Computed values

| formula | symmetry | case | experiment | method | remark | result |
|---|---|---|---|---|---|---|
| Hg3 Mo1 N4 | #31 | - | - | PET-OMat-S (machine-learned potential) | - | cell volume per atom 16 Å³/atom |
| In4AlAs3Sb2 | R3m | +1.5% biaxial strain in the (0001) plane | - | PBEsol | - | cell volume per atom 30 Å³/atom |
| Nb6 V1 Zn1 | #139 | - | - | PBEsol | without LO-TO splitting | highest optical phonon frequency at Γ 248 cm-1 |
| Al1 B4 P1 Sb4 | #160 | - | - | PBEsol | - | cell volume per atom 18 Å³/atom |
| Mg2 O3 Zn1 | #156 | under 6 GPa pressure | - | PBEsol | without LO-TO splitting | highest optical phonon frequency at Γ 657 cm-1 |
| Co3 Si1 | #221 | - | Co3 Si1 (phase not stated): band gap 0 eV (metallic, no gap) | HISS | - | calculated E_gap 0.0 eV |
| S5 Se1 Zr3 | #146 | (0001) biaxial strain, ε = -0.5% | - | PET-OMAD-S+D3(BJ) (machine-learned potential) | - | lowest optical phonon frequency at Γ (imaginary shown as negative) 78.56 cm-1 |
| Cu1 Hf1 Sc2 | #123 | uniaxially strained by -0.5% along [001] | - | BEEF-vdW | - | N(E) within ~0.2 eV of EF 1.111 states/eV per atom; average band velocity magnitude at EF 2.559 10⁵ m/s; strain energy Es 0.128 meV per atom; uniaxial tensile stress (negative in compression) -0.386 GPa |